DFT results

Within r2SCAN, Sn<sub>2</sub>In<sub>2</sub>Y [No. 63] is found to have a states at the Fermi level of 0.48 per eV per atom.
Within r2SCAN+rVV10 shifted to the HSE06 gap, InSbSe<sub>3</sub> [No. 36] is found to have a refractive index at 589 nm (along a) of 3.66, a refractive index at 589 nm (along b) of 4.22 and a refractive index at 589 nm (along c) of 3.51.
GaPtCoMn [No. 216] was studied in r2SCAN, where its states at the Fermi level per eV per atom of its element (Mn 3d) equals 0.25, its states at the Fermi level per eV per atom of its element (Co 3d) equals 0.25, its states at the Fermi level per eV per atom of its element (Pt 5d) equals 0.14, its states at the Fermi level per eV per atom of its element (Ga 4s) equals 0.033 and its states at the Fermi level per eV per atom of its element (Ga 4p) equals 0.19.
Pt<sub>6</sub>Ni<sub>2</sub>Ge [No. 12] was studied in r2SCAN, where its energy of formation equals -0.17 eV/atom.
defect chalcopyrite In<sub>2</sub>HgSe<sub>4</sub> was studied in r2SCAN+rVV10, where its mean Bader basin volume (Hg) equals 26.5 Å³, its mean Bader basin volume (In) equals 21.0 Å³ and its mean Bader basin volume (Se) equals 32.8 Å³.
Within r2SCAN, ScNi5P2 [Immm] is found to have a states at the Fermi level per eV per atom of its element (Sc 3d) of 0.51, a states at the Fermi level per eV per atom of its element (Ni 3d) of 0.73 and a states at the Fermi level per eV per atom of its element (P 3p) of 0.36.
As measured, Ti5O9 (P-1) has a density of 4.31 g/cm³ (triclinic, X-ray density). Within r2SCAN+U, Magnéli phase Ti<sub>5</sub>O<sub>9</sub> is found to have an energy above hull of 2 meV/atom and a density of 4.25 g/cm³.
IrRhBaB<sub>2</sub> [No. 119] was studied in r2SCAN (remark: metallic, and in good metals electrons carry most of the heat), where its electronic thermal conductivity by Wiedemann Franz at 300 K equals 22 W/(m K), its bulk over shear modulus equals 1.72, its longitudinal sound speed equals 4.64 km/s, its transverse sound speed equals 2.66 km/s, its mean sound speed equals 2.95 km/s, its Debye temperature equals 337 K and its minimum lattice thermal conductivity equals 0.82 W/(m K).